LAK predicts that Li6Ba4TaNbN8 (space group C2) has an electron band mass of 1.01 m₀. rev-vdW-DF2 predicts that substitutional Ga on the Sn site (GaSn) in cubic Ti3Sn (space group Pm-3m) (1 in every 8 substituted) has an electronic density of states near the Fermi level (within about 0.4 eV) of 1.480 states/eV per atom.